Formula	Case	Theory	Remark	Distance from the attacked Al to the leaving O [Å]	Distance from the attacked Al to the molecule's attacking H [Å]	Distance from the molecule's attacking H to the transferred H [Å]	Distance from the leaving O to the transferred H [Å]
a-LaAlO3	reaction Al-O + H2 → Al-H + H-O of one molecule with one Al-O bond, at one 1.76 Å bond picked for a low transition state, with the attacked Al bonded to 4 O, and the leaving O to 1 Al and 3 La at angles of 84°, 123° and 131° to the bond, with the molecule beside it, before it reacts	r²SCAN+rVV10	a learned potential made the glass; other bonds change too	1.76	3.47	0.75	4.29